Computed values

TASK predicts that a V_O–2H complex near the a-Al2O3/bixbyite In2O3(001) interface (distance from interface 1 into the amorphous Al2O3: 0.1 Å) (remark: one site in one model; the passivant doesn't stay bonded at the defect; the defect moves or rebonds away from this site; includes a wider rearrangement of the stack; an unsure charge correction; its depth differs with its charge; the same calculation in HSE06 missed its lab check) has a +4/+2 ionization level above the VBM of bixbyite In2O3 of 2.33 eV.